Task: estimate the rev-vdW-DF2 result for K3LaBr6 (R-3).
Answer: calculated band gap 4.46 eV

Task: estimate the PET-MAD-S 1.6 (machine-learned potential) result for Mg5Se4Te (I-4m2).
Answer: formation energy -1.39 eV/atom

Task: estimate the HISS result for LaPt2Ge(100) (Pnma) (3.8 Å film) (remark: doubtful).
Answer: density of states within about 0.2 eV of the Fermi level 0.453 states/eV per atom

Q: What does r²SCAN give for InSbTe2 (R-3m)?
A: The lattice constant a is 4.472 Å and the lattice constant c is 22.23 Å.

Q: What does r²SCAN give for K4AuCuAs2 (C2/m)?
A: The lattice constant a is 7.655 Å, the lattice constant b is 9.967 Å and the lattice constant c is 5.961 Å.

Q: What does HSE give for neutral Sb_Y in K2YSbTe4 (P2/m) (32-atom cell, from the pure elements) (remark: doubtful: it includes the strain energy of another functional's geometry)?
A: The formation energy is 4.24 eV.

Task: estimate the WC result for Si substituting for Sb (next to 4 Sb and 6 Zr) in Zr3Sb4 (I4/mmm) (25% Si).
Answer: density of states within about 0.4 eV of the Fermi level 0.551 states/eV per atom

Q: What does HSE give for neutral Cu_i in Ba3Hf2VO9 (P-3m1) (30-atom cell)?
A: The net spin moment of the cell is 3 μB and the largest spin moment on one atom is 1.610 μB.

Task: estimate the optB88-vdW result for Rb3K2CuAsP (R3m) (remark: doubtful).
Answer: hole mass (harmonic mean over directions) 1.388 m_e

Q: What does r2SCAN+D3(BJ)-ATM give for ZrCuSn(11-20) (P6_3mc) (4.4 Å film)?
A: The surface energy is 1.56 J/m2.

Q: What does HISS give for the (110) surface of WPd5Cu4 (P4/mmm) (5.9 Å film)?
A: The calculated band gap is 0.00 eV.

Task: estimate the HSE result for CdZn3Te4 (R3m).
Answer: volume 30.5 Å³/atom

Task: estimate the r²SCAN result for a neutral H interstitial in Ba2SrAg (R3m) (28-atom cell, from the pure elements).
Answer: formation energy -1.00 eV

Q: What does HSE give for the (11-20) surface of Pt2PdTe6 (P-31m) (10.5 Å film) (remark: doubtful: the cell, or its vacuum, may be too small for this result)?
A: The work function is 5.11 eV.

Task: estimate the LDA result for Ge10Si5C (Pm).
Answer: density of states within about 0.4 eV of the Fermi level 0.096 states/eV per atom

Task: estimate the HSE12s result for GdCuS2 (P2_1/c).
Answer: net magnetic moment 1.75 μB/atom